Computed values

According to MACE-MPA-0 (machine-learned potential), CoRuAg3Cu3 (P2/m) has a Hill-averaged shear modulus GH of 45.04 GPa, an E_VRH of 120.9 GPa, a Γ-point frequency of the computational cell's topmost phonon branch of 237.4 cm^-1, an alloy formation enthalpy from the R-3m parent compounds Co2Ag3Cu3 and Ru2Ag3Cu3 of 4.656 meV/atom, a VRH Poisson's ratio of 0.342 and a longitudinal wave velocity of the polycrystalline aggregate of 4.410 km/s.
At the HSE06 hybrid DFT level, Ag2In(100) surface (Pnma) (film thickness 11.9 Å) shows a calculated band gap Eg of 0.00 eV.
At the TM level, Sb2SeS3 (Cm) (remark: doubtful: it includes the strain energy of another functional's geometry) shows a formation energy of -0.30 eV/atom.
According to r2SCAN meta-GGA, TaSiC2 (Cm) has an a-axis length of 5.565 angstrom, a length of lattice vector b of 3.213 angstrom and a lattice parameter c of 22.00 angstrom.
At the r2SCAN meta-GGA level, Ge_Si in LaRh6Si3Sb (P-6m2) (1 of 9 replaced) shows an a-axis length of 7.214 angstrom, a lattice parameter c of 3.874 angstrom, an average distance from the impurity site to the 10 nearest atoms of 2.742 angstrom and an atomic volume change ΔΩ/Ω0 of 0.514 %.
According to HSE06 hybrid DFT, Bi_Sn in HfRh6Sn (P4/mmm) (1 of 4 replaced) has a substitution energy E_sub of 0.82 eV.
At the vdW-DF-C09 level, neutral V_Cs (site 1 of 3) in ordered Cs1.5Rb0.5Te (P-4m2) (24 atoms per supercell, pure elements as reference) (remark: doubtful: it includes the strain energy of another functional's geometry) shows a ΔEf of 3.05 eV.
According to HSE06 hybrid DFT, Cu_Hg in Ag2HgSiS4 (Pmn21) (1 of 4 replaced) has a calculated largest energy gap near the Fermi level of 1.752 eV and a calculated HOMO-LUMO energy gap ΔEHL of 0.000 eV.